1. pristine (001) facet of monoclinic-phase WO3, ordered monolayer of the sulfonic acid C6H6O3S (R-SO3H → RSO3* + H*, R = phenyl, H* on a surface anion): BEEF-vdW on rev-vdW-DF2 geometries (remark: this kind of calculation missed its lab check; at one density or more, protons moved, so the layer isn't quite the equation's product) most favorable packing density by energy per molecule (1.84 or 3.69) 1.84 molecules/nm²
2. Ru(0001)-(2×2) with 0.25 ML of O in hcp sites, C atom (in C2H5; bonded to 3 H and C) of reacted GaEt3 (split into C4H10Ga (on Ru) and C2H5 (on Ru)), coverage 0.99 per nm²: RPBE ΔSCF on r2SCAN+rVV10 geometries (remark: its lab check passed, but had no case like this; other products may be lower) Fermi-referenced C 1s XPS binding energy calibrated to a single measured peak 283.80 eV
3. amorphous SiO2 film surface with an areal OH density of 4.1/nm², bis(cyclopentadienyl)cobalt adsorbed on a full inhibitor layer of (dimethylamino)trimethylsilane (bound by SiMe3(NMe2) + H* → SiC3H9* + C2H7N; 2.8 per nm²), less one molecule per cell,, 1.45 nm² cell: rev-vdW-DF2//r2SCAN+rVV10 (remark: not checked against measurements; one patch of a glass that a learned potential made; the slab has a lower form) molecular ΔE_ads (negative for binding) -0.68 eV
4. amorphous InGaZnO4 cooled from the melt at 270 K/ps, Zn atom (bonded to 3 O; 3.97 Å from the defect) at an O vacancy holding one H (charge +1; as H on metal; the missing O was bonded to 1 In and 2 Zn; nearest metals Zn at 1.8 Å, In at 2.2 Å, Zn at 2.3 Å, In at 2.8 Å and Ga at 3.1 Å): LAK on r2SCAN geometries (remark: such values missed their lab check; a learned potential made the glass; includes a lasting rearrangement of the glass) ⁶⁷Zn C_Q 39.0 MHz
5. H2O adsorbed on zinc-blende ZnS(110), with one H2S for each top Zn, a third of them split into SH and H, coverage 0.82 per nm², intact: HSE06-D3//r2SCAN+rVV10 (remark: not checked against measurements; the surface is metastable, as it has a lower form) E_ads (negative for stable adsorption) -0.50 eV
6. reaction Al(acac)(CH3)* → Al(CH3)* + acac* on Al-terminated θ-CuAl2(001), acac: acetylacetonate: optB88-vdW//rev-vdW-DF2 (remark: the same calculation in rev-vdW-DF2 missed its lab check; the surface itself rearranges) activation barrier relative to the adsorbed reactant 1.22 eV
7. yttrium tritelluride in Cmcm, r2SCAN structure, axes a < c < b: r2SCAN + spin-orbit coupling + Boltzmann transport with a constant mean free path (remark: the same calculation in r2SCAN missed its lab check; without dispersion, so weakly bound layers or chains may lie too far apart; so anisotropic that a polycrystal's value can lie far from the mean; numerically unsure, as it hardly conducts in one direction) initial slope dρ_H/dB of the ordinary Hall resistivity for B ∥ a at 295 K (negative if electron-like) -4.03 ×10⁻¹⁰ m³/C, ordinary RH (B ∥ b, B → 0, 295 K) 0.027 ×10⁻¹⁰ m³/C, ordinary weak-field Hall coefficient at 295 K with the field along the c axis (negative for electron-like carriers) -12.9 ×10⁻¹⁰ m³/C, 295 K ordinary Hall coeff. (low field, avg. over directions, − for electrons, + for holes) -5.63 ×10⁻¹⁰ m³/C
8. hydroxylated monoclinic HfO2(-111) slab carrying 2.3 bridging and 2.3 terminal OH groups per square nanometer, band of the bend of OH bonded to Hf (one mode per cell) at the reacting site before the step O-H* + SiMe2(NMe2)2 → O-SiMe2(NMe2)* + HNMe2, 1.3 nm² cell: rev-vdW-DF2 (remark: such values missed their lab check in r2SCAN+rVV10) harmonic vibrational wavenumber ν̃ 679 cm⁻¹
9. gaseous Si(NEt2)⁺, singlet, cation of: (diethylamido)silicon: ωB97X-D3(BJ) silicon–nitrogen distance 1.655 Å
10. TiCp(NH)Cl3 adsorbed on N/Ti-terminated TiN(100): rev-vdW-DF2 (remark: this method missed its lab check) ΔEf (vs. Ti(s), CH4(g), HCl(g), NH3(g), H2(g)) -1.87 eV
11. wurtzite ZnO doped with Li on 8.33% of cation sites and charge-compensated by vacancies on 4.17% of the O sites, stress-free, one quasi-random Zn44Li4O46 cell, single domain: DFT (LDA) (remark: not checked against measurements) stress-form piezoelectric constant (e33) 1.30 C/m2, stress-form piezoelectric constant (e31) -0.59 C/m2, stress-form piezoelectric constant (e15) -0.48 C/m2, piezoelectric stress constant e31,f of a clamped thin film -1.25 C/m2
12. (10-13)[1-210] symmetric tilt grain boundary in AlB2-type TiB2: RPBE (remark: not checked against measurements) work of separation 4.68 J/m2
13. the reaction Rh(CH2CHCHCH2)* → Rh* + CH2CHCHCH2* on Rh(111): harmonic transition-state theory on optB88-vdW//rev-vdW-DF2 (remark: the same calculation in rev-vdW-DF2 missed its lab check on barriers; the saddle has no imaginary mode on a rigid slab) log10 of the forward rate constant in s⁻¹ at 200 °C 7.9, log10 of the forward rate constant in s⁻¹ at 300 °C 8.6, log10 of the forward rate constant in s⁻¹ at 400 °C 9.1, log10 kb (s⁻¹ per site, unit coverages) at 300 °C 10.1
14. ZnF2(110), reaction Zn* + F* + Hacac(g) → Zn(acac)* + HF(g) at a top Zn atom (originally bonded to 5 F), 1.65 nm² cell: HSE06-D3(BJ)//r2SCAN+rVV10 (remark: not checked against measurements) ΔE_rxn for the ligand-uptake step -0.43 eV
15. amorphous mixed oxide of indium, gallium and zinc in the atomic proportions 1:1:4, O atom (neighbours Ga at 1.88 Å (which has 3 O), Zn at 1.95 Å (4 O), Zn at 2.01 Å (4 O), In at 2.39 Å (5 O); 2.67 Å from the defect) at an O vacancy holding one H (charge -1; as H on metal; the missing O was bonded to 1 In, 1 Ga and 1 Zn; nearest metals Ga at 2.0 Å, In at 2.1 Å, Zn at 2.4 Å, In at 3.2 Å and Zn at 3.5 Å): LAK ΔSCF on r2SCAN geometries (remark: not checked against measurements; a learned potential made the glass; it may ionize in a larger cell; metals trap two of the electrons, and in HSE06 such forms are almost never as stable as charge +1; without the cell's charged background, about 0.2 eV higher per unit of positive charge) O 1s XPS binding energy shift vs. the mean over O atoms in the defect-free film -0.18 eV
16. ruthenium aluminide in Pm-3m, step running along the [001] direction on the (110) facet, unreconstructed, one layer high, from the vicinal (430) surface with terraces 14.7 Å wide, lowest-energy edge termination in PBEsol at midway chemical potentials, whose least coordinated atom is Al with 8 neighbours, with 0.5 more Al atoms per period than the crystal and its terraces would have: RPBE on rescaled PBEsol geometries (remark: the same calculation in r2SCAN+rVV10 missed its lab check; the unreconstructed terrace may be unstable against steps) step energy per repeat unit at the midpoint of the pure-element chemical potential limits -261 meV, step line energy at the midpoint of the chemical potential range bounded by the pure elements -86.3 meV/Å, ledge energy per edge period in equilibrium with a pure ruthenium reservoir 54 meV, ledge energy per edge period in equilibrium with a pure aluminum reservoir -575 meV
17. α-alumina, substitutional Pb on the Al site, charge +1, atom: O with 3 Al at 1.84 to 2.00 Å and 1 Pb at 2.03 Å, 2.0 Å from the defect: PBEsol ΔSCF on r2SCAN geometries (remark: such values missed their lab check) O 1s core-electron binding energy shift (ΔCEBE) relative to the pristine lattice 0.66 eV
18. La on Zr's site in a stack of orthorhombic Hf0.5Zr0.5O2 between W(001) electrodes with 6.0 more O per nm², 8.0 Å from the electrode's outer plane at interface 1, in the orthorhombic Hf0.5Zr0.5O2, at a site bonded to 7 O, 7.5×10¹³ per cm²: hybrid DFT (HSE06) (remark: one site in one model) q at EF of the electrode -1 e, number of electrons transferred from the defect to the electrode (Bader) -0.43, d_min of the La atom (bond to O) 2.24 Å, lanthanum Bader charge 2.19 e
19. wurtzite AlN with 8.33% Zn and 8.33% Hf on the cation sublattice, (0001) film at +2% biaxial strain, one quasi-random Al40Zn4Hf4N48 cell: DFT (r2SCAN) (remark: the same calculation in r2SCAN+rVV10 missed its lab check) kt^2 13.9 %
20. wurtzite AlN alloyed with Y at 16.7% of the cation sites, (0001) film at -3% biaxial strain, one quasi-random Al40Y8N48 cell: DFT-PBEsol (remark: not checked against measurements) static k value perpendicular to the c-axis at fixed strain 9.51, ε33^S (static) 11.19
21. gaseous SiEt3: ωB97M-V//PBE0-D3(BJ) ground-state multiplicity 2
22. self-trapped holes (a peroxide at charge +2) in amorphous In-Ga-Zn oxide (In:Ga:Zn = 2:1:2), mean over sites at the top of the valence band, Fermi level at the conduction band minimum, against the perfect film: DFT (r2SCAN) (remark: a learned potential made the glass; not checked against measurements, and a related check on crystals missed) E_form, charge state +2 2.64 eV
23. gas-phase CO⁺ formation via e⁻ + Ru(C2H4)(CO)2 → Ru(C2H4)(CO) + CO⁺ + 2e⁻: r2SCAN-D4//ωB97X-D3(BJ) (remark: not checked against measurements; a ground state's spin is unsure) 0 K thermochemical limit for the reaction 16.02 eV
24. ScOsB2 in Pnma, r2SCAN structure, axes b < a < c: hybrid DFT (HSE06) average Fermi velocity 3.15 ×10⁵ m/s
25. Au2InGa2 in P6_3/mmc, (10-11) top surface, current in that plane and perpendicular to [-12-10], single crystal with fully diffuse surfaces: r2SCAN + a Boltzmann size-effect model (remark: not checked against measurements; its bulk resistivity comes from a calculation that missed its lab check) electrical resistivity as a 5 nm thin film at 295 K 43.4 μΩ cm, electrical resistivity as a 10 nm thin film at 295 K 32.0 μΩ cm, electrical resistivity as a 20 nm thin film at 295 K 25.8 μΩ cm
26. amorphous mixed oxide of indium, gallium and zinc in the atomic proportions 5:1:6, O atom (neighbours In at 2.09 Å (which has 5 O), In at 2.18 Å (6 O), In at 2.21 Å (5 O), Zn at 2.25 Å (4 O)), defect-free, quenched sample 3, rearranged to a lower form, 1 eV broadening, energy scale calibrated to ZnO's measured peak: r2SCAN with half a core hole (remark: not checked against measurements; a learned potential made the glass) cross section at the 1st of 2 maxima in the O K-edge NEXAFS spectrum 1.22 Mb, O K-edge absorption cross section at the 2nd of 2 peaks 0.82 Mb
27. gaseous TiCl3(NEt2), name: trichloro(diethylamido)titanium: ωB97M-V//ωB97X-D3(BJ) (remark: not checked against measurements; the ion is at best metastable) adiabatic IP 8.56 eV
28. SiCl3CH3 adsorbed on Si-terminated tetragonal WSi2(112): detailed balance with unit sticking on optB88-vdW//rev-vdW-DF2 (remark: the same calculation in rev-vdW-DF2 missed its lab check on binding energies) log10 of the desorption rate constant in s⁻¹ at 200 °C 10.9, log10 of the desorption rate constant in s⁻¹ at 300 °C 11.7, log10 of the desorption rate constant in s⁻¹ at 400 °C 12.3
29. slab of Si(111) in which every first-layer atom is bonded to one CH3, etch step (*Si)3Si(CH3) + HCl(g) → (*Si)2SiCl(CH3) + *SiH (HCl breaking the Si-Si back bond), 1.15 nm² cell: HSE06-D3(BJ)//r2SCAN+rVV10 (remark: not checked against measurements) adsorption energy ΔE_ads of the unreacted species (more negative = more strongly bound) -0.15 eV, energy change on forming the product from the separated reactants 0.99 eV
30. wurtzite GaN with 25% Mg and 25% Sn on the cation sublattice, stress-free, one quasi-random Ga24Mg12Sn12N48 cell, single domain: DFT (r2SCAN) (remark: not checked against measurements) elastic constant C11 275 GPa, elastic constant C12 111 GPa, elastic constant C13 88 GPa, elastic constant C33 282 GPa, elastic constant C44 75 GPa
31. gaseous [BeEt2]2: PBE0-D3(BJ) dipole moment μ 1.69 D, HOMO level -7.00 eV, calculated H-L gap 6.49 eV, vibrational zero-point energy 692.1 kJ mol⁻¹, absolute entropy at 298 K (standard state) 507 J/(mol K), harmonic frequency of the strongest IR band 730 cm⁻¹
32. the transition state for diffusion of H into the Ni-terminated δ-Ni2Si(100) surface, axes b < a < c, 1.9 H atoms/nm², between its most stable site up to 2.15 Å deep and that 2.15 to 4.3 Å deep: rev-vdW-DF2 maximum host-atom displacement 0.38 Å, energy penalty for host lattice deformation 0.35 eV